DFT results

rhombohedral Al2Ga3N2Sb3 in R3m, rhombohedral by SevenNet-l3i5 (machine-learned potential) => formation energy from the elements 0.10 eV atom⁻¹
monoclinic ordered SrSn2Te2.5S0.5 in C2/m, monoclinic by optB88-vdW => V/N 34.1 A^3/atom
cubic intermetallic Fe7Pd in Im-3m, cubic by HSE06 hybrid DFT => density of states N(E) averaged over approximately EF ± 0.2 eV 0.506 states/eV per atom, electron spin polarization in an energy window around EF -58.50 %, largest single-site spin moment (m_max) 3.163 μ_B
Li2O in Pnma by PBE0 => theoretical direct band gap 8.237 eV